{"compound": "Sr₃Rh₄Ge₄", "space_group": "I4̄3m, cubic", "method": "DFT (r2SCAN)", "bulk modulus B [GPa]": 102}
{"compound": "Sr₇CaCo₃Fe₅O₂₄", "space_group": "Cm, monoclinic", "method": "hybrid DFT (HSE06)", "calculated band gap Eg [eV]": 0.00}
{"compound": "TiMnPtAl", "space_group": "F-43m", "method": "hybrid DFT (HSE06)", "calculated minimum direct energy gap [eV]": 1.73, "calculated band gap with SOC [eV]": 1.11, "calculated min. direct gap (incl. SOC) [eV]": 1.70}
{"compound": "ZnS (zinc monosulfide)", "space_group": "P3m1, trigonal", "method": "DFT (r2SCAN)", "ab-plane hole mass [m_e]": 1.0, "c-axis hole mass mh,c [m_e]": 1.7, "observed": "ZnS (wurtzite, P63mc): hole mass = 1.4 m_e (along c); ZnS (α, P63mc): hole mass = 0.5 m_e (in the basal plane)"}
{"compound": "C₈H₁₈N₂O₄", "space_group": "C2/m, monoclinic", "method": "r2SCAN with spin–orbit coupling", "valence-band spin-splitting energy [meV]": 0.00, "k-linear spin-splitting coefficient of the valence band [eV Å]": 0.00, "conduction band spin-splitting energy [meV]": 0.00, "conduction-band spin-splitting constant α [eV Å]": 0.00}
{"compound": "TiZn2Si", "space_group": "P4/mmm", "method": "DFT (r2SCAN)", "CIELAB lightness L*": 76, "CIELAB a*": -1, "yellowness (b*)": 1, "CIELAB chroma C*": 1}
{"compound": "TiRhP", "space_group": "Pnma, orthorhombic", "method": "DFT (r2SCAN)", "Ti 3d partial density of states at the Fermi level per eV per Ti atom": 0.23, "Rh 4d partial density of states at the Fermi level per eV per Rh atom": 0.13, "P 3p partial density of states at the Fermi level per eV per P atom": 0.034}
{"compound": "Hf4NiZn3", "space_group": "P4/mmm", "method": "DFT (r2SCAN)", "logarithmic volume derivative of the magnetic moment": 2.67, "modulus of hydrostatic compression [GPa]": 130}
{"compound": "RbPdTe", "space_group": "C2/m, monoclinic", "method": "r2SCAN+rVV10", "average Bader volume of Rb [Å^3]": 29.6, "average Bader volume of Pd [Å^3]": 24.8, "average Bader volume of Te [Å^3]": 42.4}
{"compound": "ScMgAg₂", "space_group": "Fm3̄m, cubic", "method": "DFT (r2SCAN)", "Bader partial charge averaged over Sc sites [e]": 1.55, "Bader partial charge averaged over Mg sites [e]": 1.53, "Bader partial charge averaged over Ag sites [e]": -1.54}
{"compound": "ZnN2F2", "space_group": "P-3m1", "method": "r2SCAN+rVV10", "B/G": 2.92, "vl [km s⁻¹]": 3.61, "shear wave velocity [km s⁻¹]": 1.75, "average acoustic velocity [km s⁻¹]": 1.97, "θ_Debye [K]": 245, "κ_min [W m⁻¹ K⁻¹]": 0.69}
{"compound": "MnNiAl₂", "space_group": "P4/mmm, tetragonal", "method": "DFT (r2SCAN)", "Bader partial charge averaged over Mn sites [e]": -0.58, "Bader partial charge averaged over Ni sites [e]": -1.99, "Bader partial charge averaged over Al sites [e]": 1.28}
{"compound": "Sc₃ZrRu", "space_group": "C2/m, monoclinic", "method": "DFT (r2SCAN)", "elastic tensor component C11 [GPa]": 107, "elastic tensor component C12 [GPa]": 47.1, "elastic tensor component C13 [GPa]": 46.3, "elastic tensor component C22 [GPa]": 176, "elastic tensor component C23 [GPa]": 55.3, "elastic tensor component C33 [GPa]": 146}
{"compound": "Rb₃UPu₂Te₆", "space_group": "C2/m, monoclinic", "method": "r2SCAN+rVV10", "Bader partial charge averaged over Rb sites [e]": 0.78, "Bader partial charge averaged over U sites [e]": 1.75, "Bader partial charge averaged over Pu sites [e]": 1.61, "Bader partial charge averaged over Te sites [e]": -1.22}
{"compound": "Tl₃TmBi₂Te₆", "space_group": "C2/m, monoclinic", "method": "r2SCAN+rVV10", "ΔE(VB1–VB2) [eV]": 0.76}
{"compound": "Mg₁₂Ag₆Al", "space_group": "R3̄, rhombohedral", "method": "DFT (r2SCAN)", "imaginary part of the interband dielectric function at 0.5 eV": 123, "imaginary part of the interband dielectric function at 0.75 eV": 56, "imaginary part of the interband dielectric function at 1 eV": 44, "imaginary part of the interband dielectric function at 1.25 eV": 36, "imaginary part of the interband dielectric function at 1.5 eV": 29, "imaginary part of the interband dielectric function at 2 eV": 14}
{"compound": "CoMnV₄O₁₂", "space_group": "P1, triclinic", "method": "r2SCAN+U", "volume magnetization μ0M [T]": 0.38}
{"compound": "Ba2RhP", "space_group": "R3m", "method": "r2SCAN+rVV10", "remark": "metallic, and in good metals electrons carry most of the heat", "B/G": 3.84, "vl [km s⁻¹]": 2.49, "shear wave velocity [km s⁻¹]": 1.09, "average acoustic velocity [km s⁻¹]": 1.24, "θ_Debye [K]": 113, "κ_min [W m⁻¹ K⁻¹]": 0.25}
{"compound": "MgRh₂Al₁₀", "space_group": "Cmcm, orthorhombic", "method": "DFT (r2SCAN)", "formation energy per atom [eV per atom]": -0.42}
{"compound": "YNbPt₆", "space_group": "P4/mmm, tetragonal", "method": "DFT (r2SCAN)", "resistivity–mean free path product along the worst axis [×10⁻¹⁶ Ω m²]": 87.6}
{"compound": "Sr₂Zn₃", "space_group": "Cmce, orthorhombic", "method": "DFT (r2SCAN)", "hyperbolic bandwidth [eV]": 0.00, "average imaginary part of the interband relative permittivity (800–2500 nm)": 42}
{"compound": "RbCeSe4", "space_group": "P4/nbm", "method": "r2SCAN+rVV10", "Se 4p-band center vs. VBM (occupied states) [eV]": -3.17}
{"compound": "AuGaS₂", "space_group": "Cc, monoclinic", "method": "DFT (r2SCAN)", "calculated derivative of the smallest direct gap with respect to ln V [eV]": 2.60, "modulus of hydrostatic compression [GPa]": 28.6}
{"compound": "BiMn(AsO4)2", "space_group": "I-4m2", "method": "r2SCAN+U", "first-neighbor distance r(As–O) [Å]": 1.69, "first-neighbor distance r(Mn–O) [Å]": 2.24, "first-neighbor distance r(Bi–O) [Å]": 2.28}
{"compound": "RbTl(SeH)2", "space_group": "I4/m", "method": "r2SCAN with spin–orbit coupling", "valence-band spin-splitting energy [meV]": 0.00, "k-linear spin-splitting coefficient of the valence band [eV Å]": 0.00, "conduction band spin-splitting energy [meV]": 0.00, "conduction-band spin-splitting constant α [eV Å]": 0.00}
{"compound": "CaCoRuC₂", "space_group": "I4̄m2, tetragonal", "method": "DFT (r2SCAN)", "400–700 nm absorption cross section per volume of a sphere in water in the small-particle limit [μm²/μm³]": 15, "700–1350 nm absorption cross section per volume of a sphere in water in the small-particle limit [μm²/μm³]": 8.1}
{"compound": "Rb₃TiCl₆", "space_group": "C2/c, monoclinic", "method": "r2SCAN+U+rVV10", "energy above the convex hull [meV atom⁻¹]": 0.0, "D_calc [g/cm^3]": 2.98}
{"compound": "Ba₂Tb₂Cu₂Ti₂O₁₁", "space_group": "P4/mmm, tetragonal", "method": "r2SCAN+U", "Bader partial charge averaged over Ba sites [e]": 1.58, "Bader partial charge averaged over Tb sites [e]": 2.23, "Bader partial charge averaged over Cu sites [e]": 1.10, "Bader partial charge averaged over Ti sites [e]": 2.37, "Bader partial charge averaged over O sites [e]": -1.32}
{"compound": "FeRuIrSi", "space_group": "F4̄3m, cubic", "system": "Mössbauer hyperfine parameters of 99Ru", "method": "DFT (r2SCAN)", "isomer shift at Ru nuclei with respect to a metallic Ru absorber [mm/s]": -0.50, "ruthenium nuclear quadrupole coupling e²Qq [mm/s]": 0.00}
{"compound": "Fe5Ni3", "space_group": "Fmmm", "method": "DFT (r2SCAN)", "450 nm reflectance [%]": 57, "550 nm reflectance [%]": 60, "633 nm reflectance [%]": 60, "650 nm reflectance [%]": 60}
{"compound": "RhZn₆", "space_group": "Cmmm, orthorhombic", "method": "DFT (r2SCAN)", "electric field gradient Vzz at Rh [×10²¹ V/m²]": 5.13, "EFG asymmetry parameter η at the Rh site": 0.12}
{"compound": "YRu₆P₄", "space_group": "P6̄m2, hexagonal", "method": "DFT (r2SCAN)", "elastic tensor component C11 [GPa]": 421, "elastic tensor component C12 [GPa]": 151, "elastic tensor component C13 [GPa]": 183, "elastic tensor component C33 [GPa]": 360, "elastic tensor component C44 [GPa]": 106}